DFT results

Calculations on ordered In$_{0.4}$Ga$_{0.6}$Sb [I$\bar{4}$m2] with PBEsol yield a Hill shear modulus of 25.18 GPa, a Young's modulus (Voigt–Reuss–Hill average) of 64.17 GPa, a C11 of 84.48 GPa, a C12 of 21.57 GPa, a C13 of 35.69 GPa and a C33 of 71.52 GPa.
Calculations on LiLuPtSn [F$\bar{4}$3m] with MACE-MPA-0 (machine-learned potential) yield a Hill shear modulus of 52.51 GPa, a Young's modulus (Voigt–Reuss–Hill average) of 136.9 GPa, a C11 of 153.7 GPa, a C12 of 97.53 GPa, a C44 of 79.73 GPa and a Poisson's ratio (Hill) of 0.304.
Calculations on CuZnHgBSe$_4$ [I$\bar{4}$] with MACE-MPA-0 (machine-learned potential) yield a Hill shear modulus of 23.63 GPa, a Young's modulus (Voigt–Reuss–Hill average) of 63.07 GPa, a C11 of 90.93 GPa, a C12 of 56.09 GPa, a C13 of 52.95 GPa and a C33 of 71.74 GPa.
With PBEsol, we obtain for Ba$_2$Bi$_2$O$_2$Se$_3$ [C2/m] a Hill shear modulus of 23.37 GPa, a Young's modulus (Voigt–Reuss–Hill average) of 59.17 GPa, a maximum phonon frequency at Γ (simulation cell) of 517.6 1/cm, a Poisson's ratio (Hill) of 0.266, a longitudinal sound speed in the polycrystalline material of 3.268 km s⁻¹ and a polycrystalline transverse sound velocity of 1.845 km s⁻¹.
With PBEsol, we obtain for ordered HgS$_{0.4}$Se$_{0.4}$Te$_{0.2}$ [R3m] a Hill shear modulus of 14.08 GPa, a Young's modulus (Voigt–Reuss–Hill average) of 38.69 GPa, a C11 of 70.91 GPa, a C12 of 44.68 GPa, a C13 of 36.42 GPa and a C33 of 83.50 GPa.
Calculations on TiTa$_2$Ir [P4$_2$/mmc] with PET-OMat-S (machine-learned potential) yield a Hill shear modulus of 84.18 GPa, a Young's modulus (Voigt–Reuss–Hill average) of 223.2 GPa, a C11 of 393.9 GPa, a C12 of 125.2 GPa, a C13 of 132.2 GPa and a C33 of 358.4 GPa.
Calculations on Ba4B2O6BrCl [P3m1] with MACE-MPA-0 (machine-learned potential) yield a Hill shear modulus of 18.88 GPa, a Young's modulus (Voigt–Reuss–Hill average) of 48.98 GPa, a maximum phonon frequency at Γ (simulation cell) of 1163 1/cm, an excess enthalpy over a mechanical mixture of P$\bar{3}$m1 Ba$_2$BO$_3$Br and P$\bar{3}$m1 Ba$_2$BO$_3$Cl of 1.701 meV atom⁻¹, a Poisson's ratio (Hill) of 0.297 and a longitudinal sound speed in the polycrystalline material of 3.873 km s⁻¹.
With PBEsol, we obtain for KB$_2$NbO$_6$ [R$\bar{3}$] a Hill shear modulus of 32.52 GPa, a Young's modulus (Voigt–Reuss–Hill average) of 80.61 GPa, a C11 of 193.0 GPa, a C12 of 18.29 GPa and a C13 of 30.28 GPa.
Calculations on KRbLaSbSe4 [P2/m] with PBEsol yield a Hill shear modulus of 19.55 GPa, a Young's modulus (Voigt–Reuss–Hill average) of 49.57 GPa, a Poisson's ratio (Hill) of 0.268, a longitudinal sound speed in the polycrystalline material of 3.622 km s⁻¹ and a polycrystalline transverse sound velocity of 2.040 km s⁻¹.
With rVV10, we obtain for PbB$_2$O$_3$F$_2$ [P31m] a Hill shear modulus of 57.22 GPa, a Young's modulus (Voigt–Reuss–Hill average) of 138.0 GPa, a C11 of 227.4 GPa, a C12 of 57.43 GPa, a C13 of 26.98 GPa and a C33 of 96.16 GPa.
Calculations on CaSnSe2 [R-3m] with PET-OMAD-S (machine-learned potential) yield a Hill shear modulus of 28.40 GPa, a Young's modulus (Voigt–Reuss–Hill average) of 71.92 GPa, a C11 of 83.62 GPa, a C12 of 26.74 GPa, a C13 of 40.28 GPa and a C33 of 80.52 GPa.
Calculations on Ti4Cr [I4/m] with SevenNet-l3i5 (machine-learned potential) yield a Hill shear modulus of 7.30 GPa, a Young's modulus (Voigt–Reuss–Hill average) of 21.42 GPa, a C11 of 131.2 GPa, a C12 of 101.2 GPa, a C13 of 90.87 GPa and a C33 of 147.0 GPa.
Calculations on BaS2 [I4/mcm] with PBEsol yield a Hill shear modulus of 20.14 GPa, a Young's modulus (Voigt–Reuss–Hill average) of 53.04 GPa, a C11 of 65.75 GPa, a C12 of 48.52 GPa and a C13 of 30.77 GPa.
Calculations on 3R-CuInO$_2$ with PBEsol yield a Hill shear modulus of 36.67 GPa, a Young's modulus (Voigt–Reuss–Hill average) of 100.8 GPa, a maximum phonon frequency at Γ (simulation cell) of 655.7 1/cm, a Poisson's ratio (Hill) of 0.375, a longitudinal sound speed in the polycrystalline material of 5.361 km s⁻¹ and a polycrystalline transverse sound velocity of 2.397 km s⁻¹.
Calculations on ordered CaCd$_{0.5}$Zn$_{0.5}$O$_2$ [I$\bar{4}$2m] with PET-OMat-S (machine-learned potential) (remark: doubtful: it relaxed to a cell whose proportions differ from the given one's by over 8%) yield a Hill shear modulus of 21.50 GPa, a Young's modulus (Voigt–Reuss–Hill average) of 59.61 GPa, a C11 of 117.0 GPa, a C12 of 82.35 GPa, a C13 of 81.53 GPa and a C33 of 85.12 GPa.
With HSE06, we obtain for MoWO$_3$ [R3c] a Hill shear modulus of 193.3 GPa, a Young's modulus (Voigt–Reuss–Hill average) of 482.7 GPa, a maximum phonon frequency at Γ (simulation cell) of 757.6 1/cm, an excess enthalpy over a mechanical mixture of R$\bar{3}$c Mo$_2$O$_3$ and R$\bar{3}$c W$_2$O$_3$ of -16.55 meV atom⁻¹, a Poisson's ratio (Hill) of 0.248 and a longitudinal sound speed in the polycrystalline material of 7.406 km s⁻¹.
Calculations on Na$_2$H$_4$O$_2$BrI [Pmm2] with MACE-MPA-0 (machine-learned potential) yield a Hill shear modulus of 9.23 GPa, a Young's modulus (Voigt–Reuss–Hill average) of 23.89 GPa, a maximum phonon frequency at Γ (simulation cell) of 3417 1/cm, a Poisson's ratio (Hill) of 0.295, a longitudinal sound speed in the polycrystalline material of 3.481 km s⁻¹ and a polycrystalline transverse sound velocity of 1.878 km s⁻¹.
With PET-OMat-S (machine-learned potential), we obtain for SrMnRhP$_2$ [I$\bar{4}$m2] a Hill shear modulus of 40.32 GPa, a Young's modulus (Voigt–Reuss–Hill average) of 102.5 GPa, a C11 of 159.5 GPa, a C12 of 67.18 GPa, a C13 of 49.95 GPa and a C33 of 75.78 GPa.
With PBEsol, we obtain for Y$_3$InCu$_4$O$_8$ [R$\bar{3}$m] a Hill shear modulus of 33.85 GPa, a Young's modulus (Voigt–Reuss–Hill average) of 93.28 GPa, a C11 of 178.9 GPa, a C12 of 72.09 GPa, a C13 of 99.88 GPa and a C33 of 290.8 GPa.
With PET-MAD-S 1.6+D3(BJ) (machine-learned potential), we obtain for KIrS$_2$ [R$\bar{3}$m] a Hill shear modulus of 41.04 GPa, a Young's modulus (Voigt–Reuss–Hill average) of 103.4 GPa, a C11 of 171.8 GPa, a C12 of 52.19 GPa, a C13 of 45.98 GPa and a C33 of 73.22 GPa.
With PBEsol, we obtain for CdTlP$_3$O$_6$ [R3] a Hill shear modulus of 16.44 GPa, a Young's modulus (Voigt–Reuss–Hill average) of 43.29 GPa, a C11 of 54.10 GPa, a C12 of 26.73 GPa and a C13 of 26.89 GPa.
With MACE-MPA-0 (machine-learned potential), we obtain for Rh$_3$Ga [Pm$\bar{3}$m] a Hill shear modulus of 79.15 GPa, a Young's modulus (Voigt–Reuss–Hill average) of 212.5 GPa, a C11 of 282.5 GPa, a C12 of 196.0 GPa, a C44 of 118.5 GPa and a Poisson's ratio (Hill) of 0.343.
Calculations on Bi$_2$AsSe$_2$ [C2/m] with PBEsol yield a Hill shear modulus of 20.40 GPa, a Young's modulus (Voigt–Reuss–Hill average) of 52.01 GPa, a maximum phonon frequency at Γ (simulation cell) of 240.2 1/cm, a Poisson's ratio (Hill) of 0.275, a longitudinal sound speed in the polycrystalline material of 2.851 km s⁻¹ and a polycrystalline transverse sound velocity of 1.589 km s⁻¹.
With PET-OMat-S (machine-learned potential), we obtain for WPt$_3$Zn$_2$ [P4/mmm] a Hill shear modulus of 75.00 GPa, a Young's modulus (Voigt–Reuss–Hill average) of 199.1 GPa, a C11 of 338.1 GPa, a C12 of 95.17 GPa, a C13 of 156.4 GPa and a C33 of 244.2 GPa.